formula; space group; functional; formation energy [eV per atom]
lithium chromium zirconium sulfide Li3Cr2ZrS6; C2/m; DFT (r2SCAN); -1.42
Cu3(SeO3)2Br2; C2/m; r²SCAN+rVV10; -0.74
bismuth aluminum oxide BiAlO3; C2/c; DFT (r2SCAN); -2.25
hafnium nickel arsenide HfNiAs; Pnma; DFT (r2SCAN); -0.84
TaSrON2; C2/m; DFT (r2SCAN); -1.82
calcium magnesium copper arsenide Ca3Mg2Cu2As4; P-3m1; DFT (r2SCAN); -1.02
CoCu2SeO6; P-1; r²SCAN+U; -0.81
intermetallic ScZrZn; I4mm; DFT (r2SCAN); -0.22
Eu3Pd2P4; C2/m; DFT (r2SCAN); -1.17
Mg2MnSc2S6; C2/m; DFT (r2SCAN); -1.79
C22H30CoN12O8; P-1; r²SCAN+rVV10; -0.29
potassium europium oxide KEuO2; P6_3/mmc; DFT (r2SCAN); -2.56